PET-MAD-S 1.6 (machine-learned potential) run on As₄CaCu₄F₄Pb₃ (space group I4mm) finished: G_H = 19.27 GPa, VRH Young's modulus = 52.59 GPa, highest Γ-point phonon frequency of the simulation cell = 351.7 cm⁻¹, mixing enthalpy with respect to P4/nmm CaCuAsF and P4/nmm PbCuAsF = -2.083 meV atom⁻¹, Voigt-Reuss-Hill Poisson ratio ν_VRH = 0.365, polycrystalline longitudinal elastic wave velocity v_l = 3.466 km/s
PET-OMat-S (machine-learned potential) run on HfSSe₃Ta (space group P3m1), neutral Ta-on-Hf antisite, 24-site supercell, all Δμ = 0 relative to the elemental phases (remark: doubtful: it includes the strain energy of another functional's geometry) finished: energy of formation = 1.44 eV
HSE03 run on Fe₆Ni₄Pd₃Pt (space group P1) (remark: doubtful: the cells may be in different spin or electronic states, so their differences needn't come from the stated change) finished: total magnetic moment per atom = 1.68 Bohr magnetons per atom
GGA-PBEsol run on HfTe₄ (space group P4/mcc) finished: bulk modulus K = 30 GPa
MS-PBEl run on Ti3Ir2PdZnIn2 (space group Amm2) finished: density of states within about 0.4 eV of the Fermi energy = 0.539 states/eV per atom
r2SCAN meta-GGA run on LuScO2 (space group R-3m), S substituting for O, 6.25% S (remark: doubtful) finished: theoretical highest occupied to lowest unoccupied eigenvalue gap = 0.000 eV
DFT-LDA run on PdPt₂Si₄ (space group R3̄m) finished: density of states within about 0.4 eV of the Fermi energy = 0.323 states/eV per atom
vdW-DF3-opt1 run on K2SiAsP (space group Ima2) finished: mixing enthalpy with respect to Ibam K₂SiP₂ and Ibam K₂SiAs₂ = 3.154 meV atom⁻¹